Computed values

Sr2AlBiO6 (space group P21/c, #14)
functional: DD-RSH-CAM
calculated HOMO-LUMO gap: 3.834 eV

magnesium pyrovanadate (space group C2/c, #15), neutral Vac_O (site 3 of 4), 44-atom cell
functional: GGA-PBEsol
remark: doubtful: the result may have an error that comes from the set-up or the analysis
maximum local spin moment: 0.884 Bohr magnetons

W6Ag(1 1 0) surface (space group C2/m, #12), 8.1 Å film
functional: r²SCAN
specific surface energy: 3.44 J/m²

KHg4As3 (space group P4/mmm, #123)
functional: GGA-PBEsol
atomic volume: 25.1 Å3/atom

Sc5Sn2Sb (space group I4/mcm, #140), neutral Sb_Sc (14-fold site), 32-atom cell, from the pure elements
functional: HSE
remark: doubtful: it includes the strain energy of another functional's geometry
ΔEf: 1.79 eV

MgSc2Se (space group R-3m)
functional: GGA-PBEsol
B0: 56 GPa

Ba3GaO5 (space group I4/mcm, #140), neutral V_O (6-fold site), 36-atom cell, from the pure elements
functional: HSE
remark: doubtful: it includes the strain energy of another functional's geometry
ΔEf: -1.40 eV

MgScRhPt (space group F-43m), neutral Pt vacancy, 32-atom cell, from the pure elements
functional: GGA-PBEsol
ΔEf: 2.56 eV

Sc2CrC2(0 0 1) surface (space group C2/m, #12), 5.5 Å film
functional: HSE03
remark: doubtful: it includes the strain energy of another functional's geometry
specific surface energy: 1.93 J/m²

D03 Ta3W(1 1 0) surface, 9.2 Å film
functional: optB88-vdW
density of states N(E) averaged over approximately EF ± 0.2 eV: 1.017 states/eV per atom

Cd3Zn3S4Te2 (space group Cm)
functional: HSE
unit-cell parameter a: 15.40 angstrom
lattice parameter b: 4.157 angstrom
unit cell dimension c: 9.957 angstrom

SrCa5Ni3Si9 (space group Amm2, #38)
functional: SevenNet-l3i5 (machine-learned potential)
heat of formation: -0.48 eV/atom